DFT results

intermetallic YCuInGa4 (P4/mmm) was studied in SevenNet-0 (machine-learned potential), where its K_0 equals 59 GPa.
GdSc5TeO12 (P1) was studied in r2SCAN meta-GGA, where its K_0 equals 169 GPa.
Within r2SCAN meta-GGA, GdIr3Pt2 (P6/mmm) is found to have a K_0 of 238 GPa.
Ti4BN3 (Pm-3m) was studied in DFT (PBEsol), where its K_0 equals 269 GPa.
AcScSO6 (P312) was studied in SevenNet-0+D3(BJ) (machine-learned potential), where its K_0 equals 120 GPa.
Within SevenNet-0 (machine-learned potential), Cd5Se4Te (R3m) is found to have a K_0 of 42 GPa.
Within MACE-MPA-0 (machine-learned potential), Sc4Zr2In2ON (I4/mmm) is found to have a K_0 of 102 GPa.
Within r2SCAN meta-GGA, tantalum telluride (Ta3Te) (Pm-3n) is found to have a K_0 of 191 GPa.
Within DFT-LDA, half-Heusler HfRhBi is found to have a K_0 of 150 GPa.
Within HSE06 hybrid DFT, intermetallic ZrTiMo (P3m1) is found to have a K_0 of 143 GPa.
Within PET-OMAD-S (machine-learned potential), MgBeGe2As2P2 (C2) is found to have a K_0 of 69 GPa.
Zn5CdS4Te2 (Cm) was studied in MACE-MPA-0 (machine-learned potential), where its K_0 equals 53 GPa.
Within PET-OMAD-S+D3(BJ) (machine-learned potential), MgHgSi2As3P (P1) is found to have a K_0 of 72 GPa.
Within DFT (PBEsol), hafnium molybdenum silicide (HfMo2Si6) (C222) is found to have a K_0 of 190 GPa.
intermetallic Mg3CuZn2 (P4/mmm) was studied in PET-MAD-S 1.6 (machine-learned potential) (remark: doubtful: it relaxed to a cell whose proportions differ from the given one's by over 8%), where its K_0 equals 62 GPa.
barium platinum zinc silicide (BaPtZn2Si) (I4mm) was studied in DFT (PBEsol), where its K_0 equals 80 GPa.